C₂₄H₁₂Cl₄N₄O₂S₈ (P1̄) was studied in r2SCAN+D4, where its D(E) averaged from about 0.4 eV below to about 0.4 eV above EF equals 0.078 states/eV per atom.
Within r2SCAN+rVV10, Zn₆NiMn (I4/mmm) (at 6 GPa) is found to have a D(E) averaged from about 0.4 eV below to about 0.4 eV above EF of 0.322 states/eV per atom and a maximum site-projected spin moment of 3.239 Bohr magnetons.
Within r2SCAN+rVV10, NiCo₄WSi₉ (R3m) is found to have a D(E) averaged from about 0.4 eV below to about 0.4 eV above EF of 0.304 states/eV per atom.
Cd₂SSe (Pmmn) was studied in DFT (LDA), where its D(E) averaged from about 0.4 eV below to about 0.4 eV above EF equals 0.298 states/eV per atom.
Within OFR2, AgNi₂Co₃Sb₆ (R3̄) is found to have a D(E) averaged from about 0.4 eV below to about 0.4 eV above EF of 0.643 states/eV per atom.
MoWTaN₃ (R3) was studied in OFR2, where its D(E) averaged from about 0.4 eV below to about 0.4 eV above EF equals 0.428 states/eV per atom.
Zr₂WTaS₈ (P3m1) was studied in HSE06+D3(BJ), where its D(E) averaged from about 0.4 eV below to about 0.4 eV above EF equals 0.221 states/eV per atom.
Within DFT (PBEsol), RhPtCa₂Si₂ (P2₁/m) is found to have a D(E) averaged from about 0.4 eV below to about 0.4 eV above EF of 0.524 states/eV per atom.
FeMnLa₃Sb₃O₁₄ (R3̄m) was studied in DFT (PBEsol), where its D(E) averaged from about 0.4 eV below to about 0.4 eV above EF equals 0.255 states/eV per atom, its electron spin polarization in an energy window around EF equals -25.72 % and its maximum site-projected spin moment equals 4.385 Bohr magnetons.
Ag8CuSn3 (P3m1) (at 0.5 GPa) was studied in HSE06+D3(BJ) (remark: doubtful), where its D(E) averaged from about 0.4 eV below to about 0.4 eV above EF equals 0.232 states/eV per atom.
TaZrK₂N₆ (P4/mmm) (P4/mmm order with 33% unlike pairs) was studied in rMS-RPBEl, where its D(E) averaged from about 0.4 eV below to about 0.4 eV above EF equals 0.989 states/eV per atom.
Pd₈Cr (I4/mmm) (spins alternating (101) planes) was studied in hybrid DFT (HSE06), where its D(E) averaged from about 0.4 eV below to about 0.4 eV above EF equals 0.598 states/eV per atom, its electron spin polarization in an energy window around EF equals -45.75 % and its maximum site-projected spin moment equals 3.579 Bohr magnetons.
Pt₄Ca₄Si₃Ge (R3) was studied in hybrid DFT (HSE06), where its D(E) averaged from about 0.4 eV below to about 0.4 eV above EF equals 0.202 states/eV per atom.
Cu₃Ba₂P₃ (Immm) was studied in DFT (r2SCAN), where its D(E) averaged from about 0.4 eV below to about 0.4 eV above EF equals 0.272 states/eV per atom.
Al₂CoSr (P2₁/m) was studied in r2SCAN+rVV10, where its D(E) averaged from about 0.4 eV below to about 0.4 eV above EF equals 0.678 states/eV per atom.
Y₆Si₂PTe₃ (C2/m) (+1% biaxial strain in the (001) plane) was studied in DFT (r2SCAN), where its D(E) averaged from about 0.4 eV below to about 0.4 eV above EF equals 0.230 states/eV per atom, its strain-induced change in total energy equals 2.133 meV/atom and its direction-averaged in-plane stress σip (positive for tension) equals 1.273 GPa.
Within rVV10, Sn₄SSe₆Te (P3m1) is found to have a D(E) averaged from about 0.4 eV below to about 0.4 eV above EF of 0.246 states/eV per atom.
PbCoGdSi₂ (Fmm2) was studied in hybrid DFT (HSE06), where its D(E) averaged from about 0.4 eV below to about 0.4 eV above EF equals 0.281 states/eV per atom, its electron spin polarization in an energy window around EF equals 3.98 % and its maximum site-projected spin moment equals 7.130 Bohr magnetons.
Sn₂W (Fddd) (on the lattice of CrSn2) was studied in SG4, where its D(E) averaged from about 0.4 eV below to about 0.4 eV above EF equals 0.405 states/eV per atom.
Within hybrid DFT (HSE06), MnGa₄CuSe₈ (R3m) (+4.5% biaxial strain in the (0001) plane) is found to have a D(E) averaged from about 0.4 eV below to about 0.4 eV above EF of 0.150 states/eV per atom, an electron spin polarization in an energy window around EF of 85.52 %, a maximum site-projected spin moment of 4.364 Bohr magnetons, a strain-induced change in total energy of 34.49 meV/atom and a direction-averaged in-plane stress σip (positive for tension) of 5.304 GPa.
Within r2SCAN+rVV10, Hf3WS6Se2 (C2/m) is found to have a D(E) averaged from about 0.4 eV below to about 0.4 eV above EF of 0.320 states/eV per atom.
Within hybrid DFT (HSE06), Cu₅MgS₃Te₃ (P3m1) is found to have a D(E) averaged from about 0.4 eV below to about 0.4 eV above EF of 0.495 states/eV per atom.
Within DFT (PBEsol), Hf3TiBi2As2 (P-6m2) is found to have a D(E) averaged from about 0.4 eV below to about 0.4 eV above EF of 0.358 states/eV per atom, a maximum zone-centre vibrational frequency of the computational cell of 279.2 cm⁻¹ and an energy relative to the ordered P3m1 structure of 1.748 meV/atom.
Within DFT (PBEsol), SnAg₂BeTe₄ (P1) is found to have a D(E) averaged from about 0.4 eV below to about 0.4 eV above EF of 0.252 states/eV per atom and an energy relative to the ordered I4̄2m structure of 6.376 meV/atom.